DFT results

Q: What does HSE06 hybrid DFT give for a neutral cadmium-site vacancy (V_Cd) (site 4 of 4) in Cd4HgZnS6 (#156) (36-atom supercell) (remark: doubtful)?
A: The net spin moment of the cell is 0.500 μB and the largest spin moment on one atom is 0.095 μB.

Q: What does r2SCAN+rVV10 give for germanium substituting for aluminum (Ge_Al) in NiCu2Al (#139) (with 11.1% germanium)?
A: The density of states within about 0.4 eV of the Fermi level is 0.411 states/eV per atom.

Q: What does HSE06+D3(BJ) give for a neutral S vacancy (next to 2 Hf and 1 Ti) in HfTiS4 (P21/m) (36-atom cell, from the pure elements) (remark: doubtful: it includes the strain energy of another functional's geometry)?
A: The formation energy is 3.52 eV.

Task: estimate the HSE06 hybrid DFT result for TaNbC (#26).
Answer: bulk modulus 267 GPa

Q: What does r2SCAN+D3(BJ)-ATM give for a neutral O interstitial in Sr2Sc2O5 (C2/m) (36-atom cell, from the pure elements)?
A: The formation energy is -0.27 eV.

Q: What does SevenNet-0 (machine-learned potential) give for ScAgGa (Immm)?
A: The shear modulus (Hill average) is 21.76 GPa, the Young's modulus (Hill average) is 59.87 GPa, the Poisson's ratio (Hill average) is 0.375, the longitudinal speed of sound in a polycrystal is 4.096 km/s, the transverse speed of sound in a polycrystal is 1.829 km/s and the elastic Debye temperature is 230.5 K.

Q: What does DFT-LDA give for a (100) film of V3Ga2 (ca. 10 Å thick, outermost gallium exchanged for indium)?
A: The work function is 4.58 eV.

Q: What does EAM (force field) give for Ta3Ni2 (#139)?
A: The shear modulus (Hill average) is 32.18 GPa, the Young's modulus (Hill average) is 89.57 GPa, the elastic constant C11 is 140.2 GPa, the elastic constant C12 is 132.3 GPa, the elastic constant C13 is 127.3 GPa and the elastic constant C33 is 207.9 GPa.

Task: estimate the HSE06 hybrid DFT result for the (001) surface of Pd6NiIn5 (#71) (6.5 Å slab) (remark: doubtful: it includes the strain energy of another functional's geometry).
Answer: surface energy 0.85 J/m²

Task: estimate the HSE06 hybrid DFT result for antimony substituting for cadmium (Sb_Cd) (site 5 of 5) in Cd5HgSe5Te (#8) (substituted fraction x = 1/15).
Answer: calculated widest gap near the Fermi level 1.103 eV and calculated gap between filled and empty levels 0.000 eV

Task: estimate the r2SCAN meta-GGA result for the (100) surface of Rh7In3 (C2/m) (13.7 Å film).
Answer: work function 4.66 eV

Q: What does HSE06 hybrid DFT give for the (010) surface of ZnInNO (#26) (17.4 Å slab)?
A: The calculated smallest direct gap is 1.235 eV.